Calculated properties

Calculations on Al2MoNi in Cmmm with MACE-MPA-0 (machine-learned potential) yield a largest normal-mode wavenumber at the simulation cell's Brillouin-zone center of 300.4 cm-1.
With HSE06, we obtain for TiPd7 in I4/mmm (+2.4% biaxial strain in the (100) plane) a calculated electronic band gap of 0.00 eV.
With MS-PBEl, we obtain for TaWRu3 in Cmcm a volume per atom of 15.2 Å³/atom.
With r2SCAN, we obtain for trigonal KSnAs in P3m1, no. 156 a density ρ of 4.043 g/cm³, a nearest-neighbor distance averaged over all atoms of 2.918 Å, a lattice parameter along the a axis of 4.131 Å, a c of 6.468 Å and an average distance from the K site to its 3 nearest neighbors of 3.296 Å.
With HSE06, we obtain for hcp Au in P63/mmc (+1% uniaxial strain along [11-20], other dimensions held) (remark: doubtful: the k-mesh, or the interpolation on it, may be too coarse) a strain energy of 0.545 meV/atom and a uniaxial stress (+ tensile, − compressive) of 1.451 GPa.
With r2SCAN, we obtain for GaO in P63mc a volume per atom of 13.3 Å³/atom.
With PBEsol, we obtain for cubic ZrNbGa4 in F-43m, no. 216 a density of states within about 0.4 eV of the Fermi energy of 0.355 states/eV per atom, a VRH shear modulus G of 73.21 GPa, a VRH-averaged elastic modulus E of 186.4 GPa, a C11 of 238.9 GPa, a C12 of 85.96 GPa and a C44 of 71.12 GPa.
Calculations on hexagonal Nb4B2SnTe in P-6m2, no. 187 (+2.4% [11-20] uniaxial strain, lateral dimensions fixed) with r2SCAN yield a density of states within about 0.2 eV of the Fermi energy of 0.388 states/eV per atom, a strain energy of 6.849 meV/atom and a uniaxial stress (+ tensile, − compressive) of 5.361 GPa.
With PBEsol, we obtain for tetragonal KLi2SbS4 in I-42m, no. 121 (shear strain of +4.5% between the [110] and [001] directions) (remark: without LO-TO splitting) a maximum zone-center phonon frequency (no LO-TO splitting) of 376 cm-1.
Calculations on trigonal Ti3Mo2Ge3C8 in P3m1, no. 156 with PBEsol yield a bulk modulus of 186 GPa.
With HSE06, we obtain for trigonal TiAgAl3 in P3m1, no. 156 a density of states within about 0.2 eV of the Fermi energy of 0.488 states/eV per atom.
Calculations on In4Se5S in Cm with PET-MAD-S 1.6+D3(BJ) (machine-learned potential) yield an E_f of -0.70 eV/atom.
With PET-OMat-S+D3(BJ) (machine-learned potential), we obtain for ZnS in R-3m a largest normal-mode wavenumber at the simulation cell's Brillouin-zone center of 359.6 cm-1.
Experiment gives unstrained TaB (Cmcm) a band gap of 0 eV (a metal, no gap). Calculations on orthorhombic TaB in Cmcm, no. 63 (biaxial ε∥ = +0.8%, (001) plane) with PBEsol yield a calculated electronic band gap of 0.00 eV.
Calculations on AuGa5 in P-62m with HISS+SOC (remark: doubtful: it relaxed to a cell whose proportions differ from the given one's by over 8%) yield a calculated electronic band gap of 0.00 eV.
Calculations on rhombohedral ordered CdS0.2Se0.8 in R3m, no. 160 with DD-RSH-CAM yield a calculated lowest direct bandgap of 1.903 eV.
Calculations on orthorhombic CaCdSn2O6 in Imm2, no. 44 with HSEsol+SOC yield a calculated electronic band gap of 3.07 eV.
With PBEsol, we obtain for monoclinic ZnCN2 in C2/m, no. 12 a largest normal-mode wavenumber at the simulation cell's Brillouin-zone center of 2048 cm-1.
With BEEF-vdW, we obtain for trigonal BaOs2O6 in P-31m, no. 162 (remark: without LO-TO splitting) a maximum zone-center phonon frequency (no LO-TO splitting) of 639 cm-1.
Calculations on tetragonal ordered Mg0.5Cd0.5Se in I-42d, no. 122 with r2SCAN yield an E_f of -1.11 eV/atom.
Calculations on Zr3O2S in P63/mmc with PBEsol yield an E_f of -2.19 eV/atom.
Calculations on rhombohedral LaZnPN in R3m, no. 160 with HSEsol+SOC yield a calculated electronic band gap of 0.00 eV.
With r2SCAN, we obtain for tetragonal Ni5CuAl4 in P4/mmm, no. 123 a volume per atom of 11.5 Å³/atom.
With HSE06, we obtain for hexagonal Ta2NiAl3 in P6_3/mmc, no. 194 (under 5 GPa) a density of states within about 0.4 eV of the Fermi energy of 0.284 states/eV per atom.
With SevenNet-l3i5 (machine-learned potential), we obtain for Ag4Al in Immm (remark: without LO-TO splitting) a maximum zone-center phonon frequency (no LO-TO splitting) of 201 cm-1.
In the lab, CdF2 (Fm-3m) shows a band gap of 8.0 eV (approximate value). With WC, we obtain for fluorite CdF2 a calculated electronic band gap of 2.95 eV.
Calculations on Mn2AlB2 MAB phase in Cmmm (-2% uniaxial strain along [100]) with r2SCAN yield a lowest optical phonon frequency at Γ (imaginary shown as negative) of 209.7 cm-1.
With r2SCAN, we obtain for tetragonal Pb4ZnS5 in I-4m2, no. 119 a lowest optical phonon frequency at Γ (imaginary shown as negative) of -64.21 cm-1.
Calculations on MgZn3Se4 in P-43m (on the lattice of MgZn3S4) with vdW-DF3-opt2 yield a calculated electronic band gap of 2.01 eV.
Calculations on Au4GeBi2S in I4/mmm with r2SCAN yield a density of states within about 0.2 eV of the Fermi energy of 0.374 states/eV per atom.
With SCAN0, we obtain for monoclinic Bi4Se4I3Cl in Cm, no. 8 a calculated lowest direct bandgap of 2.595 eV.
Calculations on rhombohedral Ba2PdGe in R3m, no. 160 with PBEsol yield a directionally averaged resistivity–mean free path product of 44.12 10⁻¹⁶ Ω m², a basal-plane resistivity scaling figure of merit (ρ0λ) of 35.71 10⁻¹⁶ Ω m², a ρλ along the c-axis of 83.35 10⁻¹⁶ Ω m² and a Voigt-Reuss-Hill Poisson ratio ν_VRH of 0.337.